Calculated properties

Q: What does HSE06 give for H_O in a-InTaO (In:Ta = 5:1) (avg. over sites) (remark: a learned potential made the glass; not checked against measurements; in r2SCAN it would probably ionise first at some sites)?
A: The lowest single-jump barrier, M–H → M′–H, charge +1 is 1.18 eV and the min. single-hop energy barrier for hydroxyl formation from H bound to metal, charge state +1 is 1.21 eV.

Task: estimate the r2SCAN with HSE06 band edges result for interstitial Au in α-quartz GeO2 (P3121) (remark: a lower state may be missing; spin-orbit coupling matters here, and is left out; less sure for a partly filled d or f shell; an unsure finite-size correction; the host's gap may be too narrow).
Answer: trap level Et − Ev (+/2+) 1.43 eV and trap depth Ec − Et (+/2+) 4.05 eV

Task: estimate the r2SCAN on r2SCAN+rVV10 geometries result for a surface Pt atom (bonded to 9 Pt, and to C and Mo of the adsorbate; 0.1 Å above the adsorbate-free surface's top heavy atom; one of 2 alike) beside reacted Mo(CO)6 (split into C5MoO5 (on Pt) and CO (on Pt)) on clean Pt(111) surface (adsorbed at an areal density of 0.94/nm²) (remark: other products may be lower).
Answer: Pt Bader charge (ground state) -0.10 e and Pt Bader charge (core-hole state, incl. hole charge) -0.04 e

Q: What does r2SCAN give for an O atom (bonded to 4 In; 2.63 Å from the defect) at an O vacancy holding one H (charge -1; as H on metal; the missing O was bonded to 3 In; nearest metals In at 1.8 Å, In at 2.1 Å, In at 2.4 Å, In at 3.4 Å and In at 3.6 Å) in amorphous indium-zinc oxide (5:1 In:Zn) (remark: such values missed their lab check; a learned potential made the glass; it may ionize in a larger cell; metals trap two of the electrons, and in HSE06 such forms are almost never as stable as charge +1)?
A: The ¹⁷O QCC (C_Q) is 2.68 MHz and the quadrupolar asymmetry is 0.62.

Q: What does r2SCAN give for Cu on Si's site at the C core of the Frank partial of vacancy type in SiC (P63mc) (4H polytype, Burgers vector 1/4[0001], line along ⟨11-20⟩, fault plane (0001), lowest core structure found, one defect per 12.3 Å of line) (remark: not checked against measurements)?
A: The (+1/-1) transition level above the bulk valence band maximum for the defect at the dislocation core is 1.10 eV, the ε(+1/0) − E_VBM in the bulk is 0.01 eV, the ε(0/-1) − E_VBM in the bulk is 0.97 eV, the ε(-1/-2) − E_VBM in the bulk is 1.63 eV and the ε(-2/-3) − E_VBM in the bulk is 2.35 eV.

Task: estimate the r2SCAN result for a Ga atom (bonded to 4 O; 3.57 Å from the defect) at an O vacancy (charge +2; the missing O was bonded to 3 In; nearest metals In at 2.5 Å, In at 2.6 Å, In at 2.9 Å, Ga at 3.1 Å and In at 3.2 Å) in amorphous indium-gallium oxide (3:1 In:Ga) (remark: such values missed their lab check; a learned potential made the glass; includes a lasting rearrangement of the glass).
Answer: NQCC C_Q for Ga-71 -21.1 MHz and quadrupolar asymmetry 0.67

Q: What does LAK with a full core hole on r2SCAN geometries give for an O atom (of a hydroxyl; neighbours Ga at 1.91 Å (which has 5 O), In at 2.22 Å (5 O), Ga at 2.30 Å (5 O); H at 1.022 Å; 1.02 Å from the defect) at interstitial H (charge +1; as a hydroxyl; nearest metals Ga at 2.3 Å, In at 2.5 Å, In at 2.5 Å, Ga at 2.6 Å and Ga at 2.8 Å) in amorphous mixed oxide of indium, gallium and zinc in the atomic proportions 1:4:1 (1 eV broadening applied, energy calibrant: measured ZnO peak) (remark: such values missed their lab check; a learned potential made the glass)?
A: The leading-edge position of the O K-edge XAS at σ_abs = 0.25 Mb is 533.76 eV, the absorption-weighted mean photon energy ⟨E⟩ at the O K edge from 528 to 548 eV is 539.53 eV, the oxygen K-edge absorption peak energy (1st of 2 peaks) is 535.4 eV and the energy of the 2nd of 2 peaks in the O K-edge XANES is 539.8 eV.

Q: What does PBEsol + Landauer transport give for Ni-doped Σ7 (111) twist grain boundary in fcc Cu (replacing Cu, 2.58 solute atoms per nm²) (remark: the same calculation in r2SCAN missed its lab check on pure metals' clean boundaries; the solute hardly binds there; the solute's site lies off the boundary plane; the solute changed the boundary's structure; may not be converged)?
A: The ΔγGB (specific resistance change from the clean GB) is 0.052 fΩ m², the resistance-area product is 0.158 fΩ m², the R̄ is 15.0 % and the Landauer conductance divided by cross-sectional area is 0.9473 ×10¹⁵ S/m².

Q: What does DD-PBE0 on HSE06 geometries give for a Cu-on-Hf substitution in HfSiO₄ (I4₁/amd) (charge -2, spin 1/2, about C2v symmetry, nucleus: Cu with 4 O at 2.06 to 2.11 Å, part of the defect and with the most spin)?
A: The ∫(ρ↑ − ρ↓) dV over the atom's Voronoi cell is 0.856 electrons.

Task: estimate the rev-vdW-DF2 result for iron cluster (n = 2) on a bare GaAs(110) substrate (before reaction with the surface) (remark: the same calculation in r2SCAN+rVV10 missed its lab check; an atom lies within the surface; rests on an intact structure that is metastable against reacting with the surface; the flat form isn't level).
Answer: flat-lying to heaped or upright conversion energy 0.14 eV

Q: What does r2SCAN+rVV10//rev-vdW-DF2 give for SiBr₃N(CH₃)₂* → N(CH₃)₂* + SiBr₃* on Si-terminated Mo₅Si₃(110) (remark: not checked against measurements)?
A: The reaction energy for separately adsorbed reactants and products is -1.23 eV.

Q: What does r2SCAN give for ZnO (space group P63mc) doped with 1.2×10²¹ cm⁻³ Re (2.78% of the Zn sublattice) (neutral dopant array, unrelaxed cell (undoped r2SCAN lattice), site symmetry 1, SOC off) (remark: not checked against measurements; another form is close in energy, and other methods may prefer it)?
A: The calculated mean energy of the lowest majority-channel Re d in-gap level relative to the valence band top is 0.34 eV, the calculated bottom of the lowest majority-spin Re d level in the gap (above the valence band edge) is 0.32 eV, the calculated maximum energy of the lowest majority-spin Re d band in the gap relative to the valence band maximum is 0.36 eV, the filling of the lowest in-gap Re d level (majority spin) is 100 % and the share on Re of the lowest majority-spin Re d level in the gap is 64 %.

Task: estimate the RPBE//r2SCAN+rVV10 result for the etch reaction ZrF4(s) + 2 Hacnac(g) → ZrF2(acnac)2(g) + 2 HF(g) (acnac = 4-iminopent-2-en-2-olate) of ZrF₄ bulk phase (C2/c) (remark: only r2SCAN+rVV10 has a lab check's verdict).
Answer: overall energy of reaction per atom etched 1.01 eV

Q: What does optB88-vdW//rev-vdW-DF2 give for the reaction MoF6* + Si* → MoF5* + SiF* on Mo/Si-terminated tetragonal MoSi2(110) (remark: the same calculation in rev-vdW-DF2 missed its lab check; a lower path, on which other bonds change too, may exist; the barrier may be too low, as DFT didn't follow the whole path)?
A: The transition-state energy relative to the separately adsorbed reactants is 0.75 eV.

Q: What does DD-RSH-CAM give for a Sn-on-Zn substitution in ordered Mg₀.₂₅Zn₀.₇₅Se (P4̄3m) (ordered phase of the alloy)?
A: The trap level Et − Ev (+/2+) is 1.72 eV, the trap depth Ec − Et (+/2+) is 1.65 eV, the trap level Et − Ev (0/+) is 2.03 eV and the trap depth Ec − Et (0/+) is 1.34 eV.

Q: What does ωB97M-V/SMD//B3LYP-D4 give for the aqueous Ti(OH)F₂-OTi(OH)₃ + HF₂⁻ reaction (Ti–O cleavage, TiO₂ cluster model) (3 additional explicit water molecules, 1 M etchant, pathway in which the metal first binds the incoming group) (remark: this method missed its lab check; the metal has fewer neighbors than in many solids, so may react far more easily than its film; the metal may hold too few waters; ωB97M-V's barriers on metals are below measured ones; forms with a further bridge, which can be much lower, were left out)?
A: The gas-phase electronic contribution to ΔG‡ at 25 °C is 65.9 kJ mol⁻¹, the continuum solvation contribution to the Gibbs energy of activation at 25 °C is 0.6 kJ mol⁻¹, the zero-point correction to the Gibbs free energy barrier at 25 °C is -6.5 kJ mol⁻¹, the thermal enthalpy term ΔH‡_therm of the Gibbs energy of activation at 25 °C is -5.5 kJ mol⁻¹ and the entropic contribution (−TΔS‡) to the Gibbs free energy of activation at 25 °C is 10.8 kJ mol⁻¹.

Task: estimate the HSE06 on r2SCAN geometries result for an In atom (bonded to 5 O; 3.42 Å from the defect) at two interstitial H from a split H2 (charge 0; as one H on metal and a hydroxyl; the metals nearest to either H are Zn at 1.7 Å, Zn at 2.0 Å, In at 2.5 Å, In at 2.6 Å and In at 2.6 Å) in amorphous mixed oxide of indium, gallium and zinc in the atomic proportions 5:1:3 (remark: such values missed their lab check, which had only other elements; a learned potential made the glass).
Answer: ¹¹⁵In quadrupole coupling C_Q (eQV_zz/h) -356 MHz

Task: estimate the r2SCAN result for an O atom (bonded to 2 In and 2 Zn; 3.80 Å from the defect) at an O vacancy (charge 0; the missing O was bonded to 1 In, 1 Ga and 1 Zn; nearest metals In at 1.8 Å, Ga at 2.5 Å, Zn at 2.6 Å, Zn at 2.7 Å and In at 3.3 Å) in amorphous In-Ga-Zn oxide (In:Ga:Zn = 3:2:1) (remark: not checked against measurements; a learned potential made the glass; it may ionize in a larger cell; with the core hole its sign may differ).
Answer: initial-state ΔBE(O 1s) vs. the O mean in the defect-free film 0.06 eV and ΔEB(O 1s, initial state) with respect to the same site in the defect-free cell -0.02 eV

Q: What does HSE06 give for a defect pair of a Ca-on-Hf substitution and a W-on-Hf substitution in monoclinic HfO₂ (P2₁/c) (charge -1, spin 1/2, about C1 symmetry, nucleus: O with 1 W at 1.90 Å, 1 Hf at 2.07 Å and 1 Ca at 2.38 Å, 1.9 Å from the atom with the most spin) (remark: the sign means little, as η is near 1)?
A: The electric quadrupole interaction constant eQV_zz/h of O-17 is -3.14 MHz and the η_EFG is 0.94.

Q: What does PBEsol at r2SCAN's lattice give for a defect pair of an O-on-P substitution and a Si-on-In substitution in InP (charge +2, Cs symmetry, local vibrational mode: the 3rd highest of 7 found about its light atoms) (remark: the defect has a further local mode, which wasn't calculated)?
A: The harmonic wavenumber for a supercell of 64 lattice sites with single-k-point sampling is 386 cm-1.

Task: estimate the r2SCAN+rVV10 on rescaled r2SCAN geometries result for Br in an interstitial position in TaC (Fm3̄m) (ground-state configuration, Br kicks out C and occupies its site, 6 C + 6 Ta neighbours, host C off lattice sites, Br supplied by HBr with H₂ evolved) (remark: not checked against measurements; the small cell strains the interstitial, raising its energy).
Answer: dissolution energy neglecting zero-point vibrations 10.86 eV and heat of solution with the ZPE correction calculated in r2SCAN 10.88 eV

Task: estimate the r2SCAN result for a defect pair of a B-on-Mg substitution and a Sc-on-Mg substitution in MgO (defect charge of +2).
Answer: ⟨q_Bader⟩ over 2 O atoms at 1.7 Å from the defect centre -1.55 e, q_Bader(O) for one atom 1.9 Å from the defect center -1.66 e, q_Bader(O) for one atom 2.6 Å from the defect center -1.60 e, ⟨q_Bader⟩ over 3 O atoms at 2.7 Å from the defect centre -1.65 e, q_Bader(O) for one atom 3.0 Å from the defect center -1.60 e and ⟨q_Bader⟩ over 2 Mg atoms at 3.6 Å from the defect centre 1.66 e

Task: estimate the DD-RSH-CAM result for Cr in an interstitial position in ordered In₀.₅Al₀.₅P (P4̄m2) (remark: a lower state may be missing; a further charge may be stable; this method missed its lab check).
Answer: highest stable charge q 2 e and lowest stable net charge 0.00 e

Q: What does r2SCAN+rVV10 give for the removal of one surface atom as CF(g) on initially bare diamond(100), with symmetric dimers (2×1), after adsorbing 7.9 HF per nm² (1.01 nm² supercell) (remark: not checked against measurements; an upper bound; r2SCAN+rVV10's magnetism here may be an artefact)?
A: The lowest removal energy found among the sites, with any ligands supplied by the surface is 9.17 eV.

Q: What does HSE06 give for an As-site vacancy near the interface of Al₂O₃ atop As-terminated GaAs(001) (9.4 Å into the GaAs from interface 1, the upper As-terminated (001) face of GaAs against Al2O3, at a site bonded to 4 Ga) (remark: one site in one model; this method missed its lab check; includes rebonding)?
A: The mass-weighted distortion ΔQ (+1/-1) is 15.0 amu^½ Å.

Q: What does r2SCAN give for a Be-on-Si substitution in TaSi₂ (P6₂22)?
A: The net Bader charge of beryllium is 1.13 e, the Be magnetic moment is 0 μ_B, the Ω_rel is -1.9 Å3, the d_min(Be-Si) is 2.46 Å and the d_min(Be-Ta) is 2.62 Å.

Q: What does HSE06 give for the O-decorated V_N near the interface between Si₃N₄ and the polar Al₀.₂₅Ga₀.₇₅N surfaces (site in Al₀.₂₅Ga₀.₇₅N, distance to interface 1 = 3.9 Å, Al₀.₂₅Ga₀.₇₅N(0001) metal face next to Si₃N₄) (remark: one site in one model; this method missed its lab check)?
A: The isotropic part of the 69Ga hyperfine tensor at the atom with the largest spin, charge state 0 is 2841.1 MHz.

Q: What does LAK on r2SCAN geometries give for 3C-SiC (space group F-43m) with 1.56% of the C atoms replaced by Zn (7.6×10²⁰ cm⁻³) (non-SOC calculation, ordered array of neutral impurities, host at its undoped r2SCAN lattice constants) (remark: not checked against measurements)?
A: The calculated average position of the spin-majority impurity-derived gap band with respect to the valence band top is 1.32 eV, the calculated bottom of the majority-spin impurity band in the band gap, measured from the valence band maximum is 0.98 eV, the calculated height of the majority-spin in-gap dopant band top above the VB edge is 1.56 eV, the proportion of majority-spin in-gap impurity band states occupied by electrons is 100 %, the Zn contribution to the majority-spin impurity band in the band gap is 29 % and the contribution of the atoms neighboring Zn to the majority-spin in-gap impurity band is 28 %.

Task: estimate the HSE06 result for N_Si associated with H near the interface between SiO₂ and Si(001), model 3 (0.8 angstroms inside the SiO₂ (amorphous) from interface 1) (remark: one site in one model; includes a wider rearrangement of the stack; its rebonding leaves an atom further out short of a bond; not checked against measurements).
Answer: E_bind (EF at Si VBM, relative to interstitial H at 8.3 Å depth in Si, positive = bound) 1.40 eV, H binding energy referenced to an interstitial site 8.3 Å inside the Si (Fermi level at the center of the Si bandgap, positive if favorable) 2.36 eV and energy cost of moving the bound H to an interstitial site 8.3 Å into the Si when the Fermi level lies at the Si conduction band minimum (CBM) 1.96 eV

Q: What does r2SCAN give for Y migration by the vacancy mechanism in Ta2C (P-3m1) (on Ta's site, paired with a vacancy of Ta)?
A: The m_Y at the TS is 0.12 μ_B, the relaxation volume at the saddle point is 5.0 Å3, the shortest Y–C separation in the transition-state geometry is 2.34 Å and the shortest Y–Ta separation in the transition-state geometry is 2.88 Å.

Task: estimate the r2SCAN molecular dynamics result for the recoil ejection of O from the surface of initially clean TiN(100) in which N is replaced by 2 O, 8.4 per square nanometre (11.51 eV primary knock-on atom O, 0.21 Å deeper than the outermost atom, 3 O–Ti bonds to the slab, directed along the normal toward vacuum, 0.71 nm² cell, 0 K, one simulation).
Answer: normal kinetic energy of the O atom at 4.63 fs 10.58 eV, normal kinetic energy of the O atom at 9.63 fs 8.31 eV, normal kinetic energy of the O atom at 14.37 fs 6.11 eV, normal kinetic energy of the O atom at 21.11 fs 4.07 eV, normal kinetic energy of the O atom at 29.07 fs 2.87 eV and normal kinetic energy of the O atom at 38.3 fs 2.00 eV

Q: What does rev-vdW-DF2 give for an ordered monolayer of the carboxylic acid C12H25NO2 (R-COOH → RCOO* + ½ H2, R = 11-aminoundecyl) on adsorbate-free RuAl(110) (remark: this kind of calculation missed its lab check; r2SCAN+rVV10's magnetism here may be an artefact)?
A: The molecular areal density of lowest energy per molecule (candidates 3.19, 3.99 and 5.32) is 5.32 molecules/nm².